Calculated properties

According to DFT-r2SCAN, Nb6AgHg3 (Amm2) has a shear sound speed (polycrystalline) of 2.050 km s⁻¹ and a Debye temperature (elastic) of 257.9 K.
According to DFT-HSE06, the (110) surface of TiNbCN (I41md) (9.2 Å film) has an average DOS within approximately ±0.2 eV of the Fermi level of 0.214 states/eV per atom.
At the r2SCAN+D3(BJ) level, a neutral vacancy on the Pt sublattice (VPt) (site 2 of 2) in Ti2Pt2S3Se5 (Pm) (24-atom supercell, elemental reference states) shows a defect formation energy of 4.01 eV.
At the DFT-r2SCAN level, a neutral Cu-on-Ag antisite (CuAg) in AgCuZn2 (I-4m2) (36-atom host supercell) shows an average DOS within approximately ±0.4 eV of the Fermi level of 0.208 states/eV per atom.
According to DFT-PBEsol, A15 Mo3Si has an average DOS within approximately ±0.4 eV of the Fermi level of 0.486 states/eV per atom.
According to vdW-DF3-opt1, a neutral vacancy on the Sc sublattice (VSc) (11-fold site) in Sc6WSb2 (P31m) (27-atom supercell, elemental reference states) (remark: doubtful: it includes the strain energy of another functional's geometry) has a defect formation energy of 2.65 eV.
According to rev-vdW-DF2, ordered MnCl0.5I2.5 (Amm2) has a cell volume per atom of 32.2 Å³ per atom.
At the DFT-HSE06 level, FeIr2Rh(100) (I4/mmm) (5.7 Å thick film) shows a vacuum work function of 4.93 eV.
At the DFT-PBEsol level, Pb substituting for Ga (PbGa) (next to 4 N) in Ga3Al2N4P (Cm) (substituted fraction x = 1/9) shows an average DOS within approximately ±0.4 eV of the Fermi level of 0.118 states/eV per atom.
At the SCAN+rVV10 level, MgSc6Sn (P-6m2) shows a formation energy of -0.25 eV per atom.
According to PBEsol+DMFT, SrRh2B2(010) (Fddd) (4.7 Å thick film) has a calculated band gap Eg of 0.00 eV.
At the DFT (LDA) level, CoCrP2(001) (P21/m) (17.3 Å thick film) shows a vacuum work function of 5.43 eV.
According to DFT-r2SCAN, Ge substituting for Ga (GeGa) (site 1 of 3) in Sr2Pt3AuGa4 (C222) (substituted fraction x = 1/12) has a ΔE_sub of 0.22 eV.
According to r2SCAN+SOC, MgAg2Sn (P4/mmm) has an average DOS within approximately ±0.4 eV of the Fermi level of 0.278 states/eV per atom.
According to sX-LDA, KSnH(010) (P21/m) (11.4 Å thick film) has an ionization energy of 3.18 eV.
At the BEEF-vdW level, a neutral Ag-on-Au antisite (next to 6 Ba and 1 Pd) in Ba6PdAu2Ag (R3) (30-atom cell) shows an average DOS within approximately ±0.4 eV of the Fermi level of 0.751 states/eV per atom.